At the hybrid DFT (HSE06) level, Zn in an interstitial position (Zn_i) in ordered In0.125Al0.875N in No. 8 (atomically ordered alloy) shows a Zn–N nearest-neighbour bond length for charge +2 of 1.91 Å and a Zn–N nearest-neighbour bond length for charge 0 of 1.87 Å. At the DFT (r2SCAN) level, interstitial Zn in Al7BN8 in Cm (an ordered alloy) shows a Zn–N nearest-neighbour bond length for charge +2 of 1.90 Å and a Zn–B nearest-neighbour bond length for charge 0 of 1.88 Å. At the DFT (r2SCAN) level, a substitutional Zn impurity at the Y site (ZnY) in YAl3N4 in No. 8 (atomically ordered alloy) (remark: this charge state isn't settled) shows a Zn–N nearest-neighbour bond length for charge +2 of 1.89 Å and an off-center displacement of Zn (charge state +2) of 0.54 Å. According to hybrid DFT (HSE06), a substitutional Zn impurity at the Si site (ZnSi) in β-Si3N4 has a Zn–N nearest-neighbour bond length for charge 0 of 1.89 Å, an off-center displacement of Zn (charge state 0) of 0.09 Å, a Zn–N nearest-neighbour bond length for charge -1 of 1.90 Å and an off-center displacement of Zn (charge state -1) of 0.09 Å.